With PET-OMAD-S (machine-learned potential), we obtain for the (110) surface of fluorite-type Al2Cu in Fm-3m (4.1 Å film) a surface energy σ of 1.38 J/m².
Calculations on the (110) facet of SiCO4 in C2221 (film thickness 13.5 Å) with PBE+D3 (remark: doubtful: it includes the strain energy of another functional's geometry) yield a surface energy σ of 0.22 J/m².